CsFeF4 (P4/nmm, no. 129) was studied in a test of r2SCAN+U's magnetic order (no splitting calculated), where its mean AM spin splitting at the HSE06 level equals 0.000 eV.
Rb2MnCl6 (Fm-3m) was studied in a test of r2SCAN+U+rVV10's magnetic order (no splitting calculated), where its mean AM spin splitting at the HSE06 level equals 0.000 eV.
Within a study of an altermagnet's splitting in HSE06 (with r2SCAN+U's k-mesh correction), Fe2AuF3 (C2, no. 5) is found to have a mean AM spin splitting at the HSE06 level of 0.230 eV.
Within a test of r2SCAN+rVV10's magnetic order (no splitting calculated), IrO3 (Pnma) is found to have a mean AM spin splitting at the HSE06 level of 0.000 eV.
Within a test of r2SCAN's magnetic order (no splitting calculated), MnFeO2(OH)2 (P2_1, no. 4) is found to have a mean AM spin splitting at the HSE06 level of 0.000 eV.
Within a study of an altermagnet's splitting in HSE06 (with r2SCAN+rVV10's k-mesh correction), Fe3VS4 (Cc, no. 9) (remark: from a coarse k-mesh) is found to have a mean AM spin splitting at the HSE06 level of 0.047 eV.
SmCuO3 (Pnma, no. 62) was studied in a study of an altermagnet's splitting in HSE06 (with r2SCAN's k-mesh correction) (remark: from a coarse k-mesh), where its mean AM spin splitting at the HSE06 level equals 0.014 eV.
Within a study of an altermagnet's splitting in HSE06 (with r2SCAN+U's k-mesh correction), Mn2OBr2 (I-4m2, no. 119) (remark: from a coarse k-mesh) is found to have a mean AM spin splitting at the HSE06 level of 0.075 eV.
Within a study of an altermagnet's splitting in HSE06 (with r2SCAN+rVV10's k-mesh correction), KMnHS (Cc, no. 9) is found to have a mean AM spin splitting at the HSE06 level of 0.066 eV.
Within a study of an altermagnet's splitting in HSE06 (with r2SCAN's k-mesh correction), K4MgCr2F11 (C2/c, no. 15) (remark: from a coarse k-mesh) is found to have a mean AM spin splitting at the HSE06 level of 0.098 eV.
Within a study of an altermagnet's splitting in HSE06 (with r2SCAN+rVV10's k-mesh correction), Mn2PN3 (Cmc2_1, no. 36) (remark: from a coarse k-mesh) is found to have a mean AM spin splitting at the HSE06 level of 0.054 eV.
Within a test of r2SCAN+rVV10's magnetic order (no splitting calculated), LiMnP (P4/nmm) is found to have a mean AM spin splitting at the HSE06 level of 0.000 eV.
Within a test of r2SCAN+U+rVV10's magnetic order (no splitting calculated), V2F5 (C2, no. 5) is found to have a mean AM spin splitting at the HSE06 level of 0.000 eV.
ScCrS3 (Pnma, no. 62) was studied in a test of r2SCAN's magnetic order (no splitting calculated), where its mean AM spin splitting at the HSE06 level equals 0.000 eV.
CuMnTeI (I2_12_12_1, no. 24) was studied in a study of an altermagnet's splitting in HSE06 (with r2SCAN's k-mesh correction) (remark: from a coarse k-mesh), where its mean AM spin splitting at the HSE06 level equals 0.094 eV.
AgCo2SeCl3 (P222_1, no. 17) was studied in a study of an altermagnet's splitting in HSE06 (with r2SCAN's k-mesh correction), where its mean AM spin splitting at the HSE06 level equals 0.118 eV.
Within a test of r2SCAN+U's magnetic order (no splitting calculated), CoFeReO6 (P4_2nm, no. 102) is found to have a mean AM spin splitting at the HSE06 level of 0.000 eV.
K2LiCoF6 (Fm-3m, no. 225) was studied in a test of r2SCAN+U's magnetic order (no splitting calculated), where its mean AM spin splitting at the HSE06 level equals 0.000 eV.
Within a test of r2SCAN+U's magnetic order (no splitting calculated), NaCoF4 (P2_1/c, no. 14) is found to have a mean AM spin splitting at the HSE06 level of 0.000 eV.
CsReCl4 (C2/c, no. 15) was studied in a study of an altermagnet's splitting in HSE06 (with r2SCAN+rVV10's k-mesh correction), where its mean AM spin splitting at the HSE06 level equals 0.064 eV.
OsN2F3 (C2/c, no. 15) was studied in a study of an altermagnet's splitting in HSE06 (with r2SCAN's k-mesh correction), where its mean AM spin splitting at the HSE06 level equals 0.296 eV.
MgMnO2 (C2/c, no. 15) was studied in a study of an altermagnet's splitting in HSE06 (with r2SCAN+U's k-mesh correction) (remark: from a coarse k-mesh), where its mean AM spin splitting at the HSE06 level equals 0.052 eV.
Within a study of an altermagnet's splitting in HSE06 (with r2SCAN+rVV10's k-mesh correction), CsReF4 (I4/mcm, no. 140) is found to have a mean AM spin splitting at the HSE06 level of 0.016 eV.
ZnCoSnSe4 (I-42m, no. 121) was studied in a study of an altermagnet's splitting in HSE06 (with r2SCAN's k-mesh correction), where its mean AM spin splitting at the HSE06 level equals 0.086 eV.